First-principles data

KLaHf2O6 [Amm2], started as Cm / MACE-MPA-0 (machine-learned potential) / formation energy -3.45 eV/atom
ordered Ge0.75Sn0.25 [No. 115] / SevenNet-0 (machine-learned potential) / formation energy 0.03 eV/atom
corundum V2O3 [No. 167] / rSCAN (remark: doubtful: it includes the strain energy of another functional's geometry) / formation energy -2.61 eV/atom [experimental value: formation enthalpy -1219 kJ/mol, or -2.527 eV/atom (298 K)]
HoFe6Ge6 [No. 63] / PBE / formation energy -0.28 eV/atom
V2MoO6 [No. 14] / PBE+U / formation energy -2.34 eV/atom
Co5Pt3Ni2 [No. 123] / rSCAN (remark: doubtful: it includes the strain energy of another functional's geometry) / formation energy -0.03 eV/atom
HfCoNiSi2 [No. 5] / PBE / formation energy -0.75 eV/atom
Pb4SnSeTe4 [No. 160] / LDA / formation energy -0.37 eV/atom
Li2MgIn [No. 225] / PBEsol / formation energy -0.25 eV/atom
Sb2Se8I [No. 97] / PBE / formation energy 0.05 eV/atom
TiMoC [No. 156] / PBE / formation energy -0.49 eV/atom
NaKHgTe2 [P-4m2] / PBEsol / formation energy -0.43 eV/atom